[PBEsol on r²SCAN+rVV10 geometries] free-standing (111) slab of polar orthorhombic (Pca21) ZrO2 with 6 cation layers, polar axis c, 1×2 cell, with 2 × (OH⁻ added on the positive face and H⁺ added on the negative face), doped with 2 Y for Zr and 1 O vacancy per 92 Å² cell, dopants in the outermost cation layer at the polarization's positive face (remark: not checked against measurements): solution energy relative to bixbyite Y2O3 and monoclinic ZrO2 = -0.949 eV per Y